Computed values

* La₃NOS₂ (space group C2/m): DD-RSH-CAM theoretical Eg 3.37 eV